[PBE] Cu3Au-type VIr₃: density = 18.49 g/cm³, energy above competing phases = 21 meV/atom, cohesive energy = 7.34 eV/atom, states at Fermi level = 0.52 per eV per atom
[r²SCAN+rVV10] CsAu(OH)₄ in Amm2, no. 38: density = 5.32 g/cm³, energy above competing phases = -39 meV/atom, cohesive energy = 3.59 eV/atom
[r2SCAN] HfRu₉ in Pmma, no. 51: density = 12.72 g/cm³, energy above competing phases = 112 meV/atom, cohesive energy = 6.36 eV/atom, states at Fermi level = 0.84 per eV per atom
[r2SCAN] Tl₄WO₅ in F-43m, no. 216: density = 6.06 g/cm³, energy above competing phases = 93 meV/atom, cohesive energy = 4.39 eV/atom
[r2SCAN] Ba₂SeCl₂ in P-3m1, no. 164: density = 4.10 g/cm³, energy above competing phases = 27 meV/atom, cohesive energy = 4.54 eV/atom
[r²SCAN+rVV10] Ta2WSe in P4/nmm: density = 14.37 g/cm³, cohesive energy = 7.32 eV/atom, states at Fermi level = 0.637 per eV per atom
[r2SCAN] La₄Mg₄Pb₅ in I4/mmm, no. 139: density = 6.88 g/cm³, cohesive energy = 3.38 eV/atom, states at Fermi level = 0.24 per eV per atom
[r2SCAN] TlIF₆ in R-3m, no. 166: density = 5.23 g/cm³, energy above competing phases = 61 meV/atom, cohesive energy = 2.79 eV/atom
[r2SCAN] ThSbN in P4/nmm, no. 129, spin polarisation off: density = 8.61 g/cm³, cohesive energy = 5.90 eV/atom, states at Fermi level = 0.184 per eV per atom
[PBE] TlYS₂ in R-3m, no. 166: density = 5.59 g/cm³, energy above competing phases = -57 meV/atom, cohesive energy = 4.60 eV/atom
[PBEsol] PrSeS in P2₁/c, no. 14: density = 5.99 g/cm³
[r²SCAN+U] FeInGe₂O₇ in C2, no. 5: density = 5.29 g/cm³, energy above competing phases = 27 meV/atom